indium gallium oxide (amorphous, 1 In per 1 Ga), Ga atom (bonded to 5 O at 1.82 to 2.17 Å), no defects, quench #2 by LAK on r2SCAN geometries (remark: such values missed their lab check; a learned potential made the glass) → quadrupole coupling C_Q of ⁷¹Ga -13.2 MHz
indium gallium oxide (amorphous, 1 In per 5 Ga), Ga atom (bonded to 5 O; 3.97 Å from the defect) at an O vacancy holding one H (charge -1; as H on metal; the missing O was bonded to 3 Ga; nearest metals Ga at 1.6 Å, In at 1.8 Å, Ga at 2.1 Å, Ga at 3.1 Å and Ga at 3.4 Å) by r2SCAN meta-GGA (remark: such values missed their lab check; a learned potential made the glass; metals trap two of the electrons, and in HSE06 such forms are almost never as stable as charge +1) → quadrupole coupling C_Q of ⁷¹Ga 18.2 MHz, field-gradient asymmetry η 0.40
a-InGaZnO (In:Ga:Zn = 1:3:2), Ga atom (bonded to 5 O at 1.82 to 2.26 Å), no defects, quench #3 by HSE06 on r2SCAN geometries (remark: such values missed their lab check; a learned potential made the glass) → quadrupole coupling C_Q of ⁷¹Ga 29.9 MHz
indium gallium oxide (amorphous, 2 In per 1 Ga), Ga atom (bonded to 5 O; 3.75 Å from the defect) at an O vacancy holding one H (charge -1; as H on metal; the missing O was bonded to 2 In and 1 Ga; nearest metals In at 1.4 Å, In at 1.9 Å, Ga at 2.2 Å, In at 3.4 Å and In at 3.4 Å) by HSE06 on r2SCAN geometries (remark: such values missed their lab check; a learned potential made the glass; metals trap two of the electrons, and in HSE06 such forms are almost never as stable as charge +1) → quadrupole coupling C_Q of ⁷¹Ga 27.9 MHz
amorphous Ga2O3, Ga atom (bonded to 5 O; 3.93 Å from the defect) at an O vacancy holding one H (charge +1; as H on metal; the missing O was bonded to 3 Ga; nearest metals Ga at 1.7 Å, Ga at 1.9 Å, Ga at 2.5 Å, Ga at 3.1 Å and Ga at 3.5 Å) by r2SCAN meta-GGA (remark: such values missed their lab check; a learned potential made the glass) → quadrupole coupling C_Q of ⁷¹Ga -12.5 MHz, field-gradient asymmetry η 0.54
a-InGaZnO (In:Ga:Zn = 1:2:1), Ga atom (bonded to 4 O; to 5 O without the defect; 2.16 Å from the defect) at an O vacancy (charge +2; the missing O was bonded to 1 In and 2 Ga; nearest metals In at 1.8 Å, Ga at 1.9 Å, Ga at 2.2 Å, Ga at 3.5 Å and Zn at 3.7 Å) by LAK on r2SCAN geometries (remark: such values missed their lab check; a learned potential made the glass; includes a lasting rearrangement of the glass) → quadrupole coupling C_Q of ⁷¹Ga -11.0 MHz
amorphous In-Ga-Zn oxide (In:Ga:Zn = 3:1:2), Ga atom (bonded to 5 O at 1.83 to 2.25 Å), defect-free, quenched sample 7 by LAK on r2SCAN geometries (remark: such values missed their lab check; a learned potential made the glass) → quadrupole coupling C_Q of ⁷¹Ga -23.9 MHz
amorphous InGaZnO4 (cooled at 3 K/ps), Ga atom (bonded to 4 O; 2.87 Å from the defect) at an O vacancy holding one H (charge +1; as H on metal; the missing O was bonded to 1 Ga and 2 Zn; nearest metals Ga at 1.5 Å, Zn at 2.0 Å, Zn at 2.6 Å, Ga at 2.9 Å and Ga at 2.9 Å) by HSE06 on r2SCAN geometries (remark: such values missed their lab check; a learned potential made the glass; includes a lasting rearrangement of the glass) → quadrupole coupling C_Q of ⁷¹Ga -14.2 MHz
gallium zinc oxide (amorphous, 5 Ga per 1 Zn), Ga atom (bonded to 4 O; 3.28 Å from the defect) at an O vacancy (charge 0; the missing O was bonded to 3 Ga; nearest metals Ga at 1.6 Å, Ga at 1.6 Å, Ga at 2.3 Å, Ga at 3.3 Å and Ga at 3.7 Å) by LAK on r2SCAN geometries (remark: such values missed their lab check; a learned potential made the glass) → quadrupole coupling C_Q of ⁷¹Ga 22.4 MHz
a-InGaZnO (In:Ga:Zn = 1:4:1), Ga atom (bonded to 4 O; 3.04 Å from the defect) at interstitial H (charge +1; as a hydroxyl; nearest metals In at 2.5 Å, In at 2.7 Å, Ga at 3.0 Å, In at 3.2 Å and In at 3.3 Å) by LAK on r2SCAN geometries (remark: such values missed their lab check; a learned potential made the glass) → quadrupole coupling C_Q of ⁷¹Ga -16.6 MHz
a-InGaZnO (In:Ga:Zn = 4:1:1), Ga atom (bonded to 4 O; 3.50 Å from the defect) at interstitial H (charge -1; as H on metal; nearest metals In at 1.9 Å, In at 2.1 Å, In at 2.9 Å, In at 3.0 Å and Zn at 3.4 Å) by HSE06 on r2SCAN geometries (remark: such values missed their lab check; a learned potential made the glass; usually not the lowest form at this charge) → quadrupole coupling C_Q of ⁷¹Ga 12.9 MHz
a-InGaZnO (In:Ga:Zn = 1:1:4), Ga atom (neighbours O at 1.85, 1.86 and 1.88 Å; H at 1.60 Å; nearest metal In at 2.97 Å; 1.6 Å from the defect) at an O vacancy holding one H (charge -1; as H on metal; the missing O was bonded to 1 In, 1 Ga and 1 Zn; nearest metals Ga at 2.0 Å, In at 2.1 Å, Zn at 2.4 Å, In at 3.2 Å and Zn at 3.5 Å) by LAK on r2SCAN geometries (remark: such values missed their lab check; a learned potential made the glass; it may ionize in a larger cell; metals trap two of the electrons, and in HSE06 such forms are almost never as stable as charge +1) → quadrupole coupling C_Q of ⁷¹Ga 12.9 MHz, field-gradient asymmetry η 0.39
a-InGaZnO (In:Ga:Zn = 2:1:2), Ga atom (bonded to 5 O; to 4 O without the defect; 2.48 Å from the defect) at interstitial H (charge -1; as a hydroxyl; nearest metals Ga at 2.5 Å, Ga at 2.6 Å, Zn at 2.7 Å, Zn at 2.7 Å and Zn at 3.0 Å) by HSE06 on r2SCAN geometries (remark: such values missed their lab check; a learned potential made the glass; it may ionize in a larger cell; metals trap two of the electrons, and in HSE06 such forms are almost never as stable as charge +1; includes a lasting rearrangement of the glass) → quadrupole coupling C_Q of ⁷¹Ga 17.2 MHz
a-InGaZnO (In:Ga:Zn = 2:2:1), Ga atom (bonded to 5 O at 1.84 to 2.24 Å), no defects, quench #1 by r2SCAN meta-GGA (remark: such values missed their lab check; a learned potential made the glass) → quadrupole coupling C_Q of ⁷¹Ga -18.2 MHz, field-gradient asymmetry η 0.89
a-InGaZnO (In:Ga:Zn = 1:1:2), Ga atom (bonded to 5 O; 3.97 Å from the defect) at an O vacancy (charge +2; the missing O was bonded to 1 In, 1 Ga and 2 Zn; nearest metals Zn at 1.7 Å, In at 2.3 Å, Ga at 2.5 Å, Zn at 3.1 Å and Zn at 3.3 Å) by r2SCAN meta-GGA (remark: such values missed their lab check; a learned potential made the glass; includes a lasting rearrangement of the glass) → quadrupole coupling C_Q of ⁷¹Ga -11.0 MHz, field-gradient asymmetry η 0.36
a-InGaZnO (In:Ga:Zn = 1:3:6), Ga atom (bonded to 4 O at 1.83 to 1.88 Å), no defects, quench #3 by r2SCAN meta-GGA (remark: such values missed their lab check; a learned potential made the glass) → quadrupole coupling C_Q of ⁷¹Ga 9.1 MHz, field-gradient asymmetry η 0.79
a-InGaZnO (In:Ga:Zn = 2:1:1), Ga atom (neighbours O at 1.81, 1.86 and 1.97 Å; H at 1.56 Å; nearest metal Zn at 2.87 Å; 1.56 Å from the defect) at an O vacancy holding two H (charge 0; as two H on metals; the missing O was bonded to 2 Ga and 1 Zn; nearest metals Ga at 1.9 Å, Zn at 1.9 Å, Ga at 2.2 Å, Ga at 2.8 Å and In at 3.6 Å) by HSE06 on r2SCAN geometries (remark: such values missed their lab check; a learned potential made the glass; includes a lasting rearrangement of the glass) → quadrupole coupling C_Q of ⁷¹Ga 32.8 MHz, field-gradient asymmetry η 0.73
amorphous Ga-Zn oxide (Ga:Zn = 1:2), Ga atom (bonded to 4 O at 1.82 to 1.89 Å), defect-free, quenched sample 1 by LAK on r2SCAN geometries (remark: such values missed their lab check; a learned potential made the glass) → quadrupole coupling C_Q of ⁷¹Ga 20.8 MHz
a-InGaZnO (In:Ga:Zn = 2:3:1), Ga atom (bonded to 5 O; 3.79 Å from the defect) at an O vacancy (charge +2; the missing O was bonded to 1 In, 1 Ga and 1 Zn; nearest metals In at 2.8 Å, Zn at 2.9 Å, Ga at 3.1 Å, In at 3.3 Å and Ga at 3.5 Å) by LAK on r2SCAN geometries (remark: such values missed their lab check; a learned potential made the glass; includes a lasting rearrangement of the glass) → quadrupole coupling C_Q of ⁷¹Ga 5.5 MHz